Computed values

PBEsol predicts that Ta7BiGa4C4 (P-6m2) (middle pair) has a shortest distance between the two Bi atoms of 3.247 Å.
PBEsol gives Rh9BiP5 (P1) (close pair) a shortest distance between the two Bi atoms of 3.220 Å.
r2SCAN predicts that La6Ag6BiSb5 (Cmc21) (far pair) has a shortest distance between the two Bi atoms of 8.960 Å.
r2SCAN+D3(BJ) gives BiSb11Te12 (P-3m1) (middle pair) a shortest distance between the two Bi atoms of 6.394 Å.
r2SCAN gives Mg7BiTe8 (Cm) (close pair) a shortest distance between the two Bi atoms of 5.936 Å.